Formula; Case; Method; Remark; Desorption energy of the etch product [eV]
HfF4(100) carrying one additional HfF4 formula unit; reaction HfCl2* + 2 F* → HfF2Cl2(g) at the added Hf atom (originally bonded to 6 F), 1.52 nm^2 surface supercell; r²SCAN+rVV10; not checked against measurements; 1.96